Computed values

Within DFT-HSE06, orthorhombic Ca2HfO4 (Pbam, orthorhombic) is found to have a calculated E_g^dir of 5.47 eV.
Within DFT-HSE06, ThGeO4 (I41/amd) is found to have a calculated E_g^dir of 5.99 eV.